DFT results

single F-for-O substitution in a low-density model of amorphous InGaZnO4 at 5.24 g/cm³, oxygen site, original nearest neighbors: Ga 1.82 Å, In 2.15 Å, In 2.19 Å
functional: HSE06 (relaxed in HSE06)
remark: a learned potential made the glass; not checked against measurements; one site in one model; includes a lasting rearrangement of the glass
transition level below conduction band (+1/-1): -0.57 eV